First-principles data

NiSr2BaO4 in C2/c, at 7.5 gigapascals | r²SCAN | largest single-site spin moment (m_max) 1.348 Bohr magnetons